According to r2SCAN+rVV10, RbKGeSeS2 [C2/m] has a hole mass (along b) of 1.1 m_e, a hole mass (at 15° from the normal to the ab plane) of 2.1 m_e and a hole mass (at 15° from a) of 6.8 m_e. According to r2SCAN+U, PbMn3(CO3)4 [R32] has a sizes of spin moments (with spin-orbit coupling, Mn) of 4.24 μB. According to DFT-r2SCAN, Er2WO6 [P2/c] has an elastic constant (C46) of -4.3 GPa. At the r2SCAN+U level, rhombohedral RuCrF₆ [R3̄] shows an electrons per atom (filled shells, Cr 3d) of 3.9, a band centre from the valence band top (filled shells, Cr 3d) of -3.61 eV, an electrons per atom (filled shells, Ru 4d) of 6.0, a band centre from the valence band top (filled shells, Ru 4d) of -2.37 eV, an electrons per atom (filled shells, F 2p) of 5.6 and a band centre from the valence band top (filled shells, F 2p) of -5.60 eV. At the DFT-r2SCAN level, trigonal NbPaBaO₆ [P3̄1c] shows an electrons per atom (filled shells, Nb 4d) of 2.5, a band centre from the valence band top (filled shells, Nb 4d) of -3.25 eV, an electrons per atom (filled shells, O 2p) of 4.8 and a band centre from the valence band top (filled shells, O 2p) of -1.84 eV. At the DFT-HSE06 level, ZrGeMoO6 [P42nm] shows a theoretical least direct gap of 1.81 eV. At the DFT-r2SCAN level, orthorhombic Ag₃Pd₁₃ [Amm2] shows an electrons per atom (filled shells, Pd 4d) of 9.3, a band centre from the Fermi level (filled shells, Pd 4d) of -2.33 eV, an electrons per atom (filled shells, Ag 4d) of 9.8 and a band centre from the Fermi level (filled shells, Ag 4d) of -4.19 eV. According to DFT-r2SCAN, hexagonal CuMgSc [P6̄2m] has a colour CIELAB (L*) of 84, a colour CIELAB (a*) of -2, a colour CIELAB (b*) of 10 and a colour CIELAB (C*) of 10. At the DFT-r2SCAN level, rhombohedral Sc₂GeTe [R3m] shows a field gradient Vzz (Ge) of 3.16 ×10²¹ V/m², a field gradient's asymmetry (Ge) of 0.00, a quadrupole coupling size (Ge) of 15.0 MHz, a highest NQR line (Ge) of 2.49 MHz, a field gradient Vzz (Te) of 6.08 ×10²¹ V/m² and a field gradient's asymmetry (Te) of 0.00. According to r2SCAN+rVV10, C12H8CdCl2N2 [C2/c] has a gap slope with pressure of -110 meV/GPa, a theoretical gap slope with log volume of 1.47 eV, a theoretical least direct gap slope with log volume of 1.06 eV and a hydrostatic bulk modulus of 13.4 GPa. At the r2SCAN+rVV10 level, BaSrNi3 [P3m1] shows an interband ε2 (3 eV) of 7.7 and an interband ε2 (5 eV) of 3.1. At the DFT-r2SCAN level, orthorhombic TlPd₂ [Pnma] shows an absorption of a small sphere in water (400 to 700 nm) of 21 μm²/μm³ and an absorption of a small sphere in water (700 to 1350 nm) of 4.3 μm²/μm³.